Crystal, Symmetry, Theory, Remark, Result
MnP-type PdSi, Pnma, RPBE//rev-vdW-DF2, not checked against measurements; counts from a falsely ferromagnetic state of an element, free energy of formation at 200 °C from harmonic phonons -0.517 eV/atom; free energy of formation at 300 °C from harmonic phonons -0.519 eV/atom; free energy of formation at 400 °C from harmonic phonons -0.521 eV/atom
AlI₃, "P2₁/c, no. 14", optB88-vdW//rev-vdW-DF2, not checked against measurements, "Gibbs formation energy at 200 °C under 1 bar I2, from solid Al, harmonic phonons -0.761 eV/atom; Gibbs formation energy at 300 °C under 1 bar I2, from solid Al, harmonic phonons -0.707 eV/atom; Gibbs formation energy at 400 °C under 1 bar I2, from solid Al, harmonic phonons -0.654 eV/atom"
Ta₃P, "P4₂/nbc, no. 133", r²SCAN+rVV10//rev-vdW-DF2, not checked against measurements, harmonic Gibbs free energy of formation at 200 °C from solid Ta and black phosphorus -0.659 eV/atom; harmonic Gibbs free energy of formation at 300 °C from solid Ta and black phosphorus -0.654 eV/atom; harmonic Gibbs free energy of formation at 400 °C from solid Ta and black phosphorus -0.650 eV/atom
Ta₄N₅, "I4/m, no. 87", RPBE//rev-vdW-DF2, not checked against measurements, "Gibbs formation energy at 200 °C under 1 bar N₂, from solid Ta, harmonic phonons -0.644 eV/atom; Gibbs formation energy at 300 °C under 1 bar N₂, from solid Ta, harmonic phonons -0.592 eV/atom; Gibbs formation energy at 400 °C under 1 bar N₂, from solid Ta, harmonic phonons -0.541 eV/atom"
MoSi2-type Ti₂Zn, -, rev-vdW-DF2, not checked against measurements, free energy of formation at 200 °C from harmonic phonons -0.151 eV/atom; free energy of formation at 300 °C from harmonic phonons -0.148 eV/atom; free energy of formation at 400 °C from harmonic phonons -0.146 eV/atom
Ir₃Si₅, "P2₁/c, no. 14", optB88-vdW//rev-vdW-DF2, not checked against measurements, free energy of formation at 200 °C from harmonic phonons -0.518 eV/atom; free energy of formation at 300 °C from harmonic phonons -0.516 eV/atom; free energy of formation at 400 °C from harmonic phonons -0.515 eV/atom
MoAl₅, "P6₃22, no. 182", rev-vdW-DF2, not checked against measurements, free energy of formation at 200 °C from harmonic phonons -0.207 eV/atom; free energy of formation at 300 °C from harmonic phonons -0.202 eV/atom; free energy of formation at 400 °C from harmonic phonons -0.197 eV/atom
Rh2O3, Pbcn, RPBE//rev-vdW-DF2, not checked against measurements, "Gibbs formation energy at 200 °C under 1 bar O₂, from solid Rh, harmonic phonons -0.188 eV/atom; Gibbs formation energy at 300 °C under 1 bar O₂, from solid Rh, harmonic phonons -0.128 eV/atom; Gibbs formation energy at 400 °C under 1 bar O₂, from solid Rh, harmonic phonons -0.069 eV/atom"